At the RPBE//rev-vdW-DF2 level, the surface reaction cyclo[CCCH2CHCHCHCHCH](ads) → cyclo[CCCH2CHCCHCHCH](ads) + H(ads) on Rh(100) shows an activation barrier from the adsorbed reactant of 0.61 eV.